Q: What does r²SCAN-L give for tetragonal PbCdSn2Sb4 [I-4] ((001) biaxial strain, ε = +1.6%)?
A: The calculated band gap is 0.00 eV.

Task: estimate the r²SCAN+D4 result for Cs2KOI [P4/mmm].
Answer: calculated band gap 0.79 eV

Task: estimate the r²SCAN+rVV10 result for HfZrPtTe6 [Cm].
Answer: calculated band gap 0.18 eV

Task: estimate the HSE12s+SOC result for orthorhombic TaTiN2 [Pmn21].
Answer: calculated band gap 0.00 eV